Q: What does DFT-r2SCAN give for ZrPtSn in F-43m?
A: The formation energy per atom is -1.15 eV/atom.

Q: What does r2SCAN+rVV10 give for V2HPO4 in #141?
A: The maximum atomic magnetic moment μ_max is 2.02 μ_B, the saturation magnetic polarisation J_s is 0.00 T and the E(lowest non-FM order) − E(FM) is -221 meV per magnetic atom.

Task: estimate the DFT-PBE result for LuCuGe in P63mc.
Answer: crystal density 9.53 g cm⁻³, energy relative to competing phases -56 meV atom⁻¹, cohesive energy per atom 4.45 eV/atom and electronic DOS g(E_F) 0.15 per eV per atom

Q: What does r2SCAN+U give for MnBa4O5 in #71 (remark: the magnetic order is undecided)?
A: The maximum atomic magnetic moment μ_max is 3.29 μ_B, the saturation magnetic polarisation J_s is 0.22 T, the Fermi-level spin polarization magnitude is 23 % and the E(lowest non-FM order) − E(FM) is 0.0 meV per magnetic atom.

Q: What does r2SCAN+rVV10 give for CsCuScSe3 in Cmcm?
A: The Se p contribution to the DOS at the Fermi level is 69 %.

Task: estimate the r2SCAN+rVV10 result for Ba3Sn2O5(OH)4 in P-1.
Answer: volume per atom 12.0 Å³/atom

Task: estimate the DD-r2SCANH with spin-orbit coupling result for CdTl4I6 in #128.
Answer: calculated E_g 2.74 eV
When it is measured, the band gap is 2.8 eV (direct).

Task: estimate the DFT-HSE06 result for AuLu4Li3O8 in #6.
Answer: calculated E_g 4.18 eV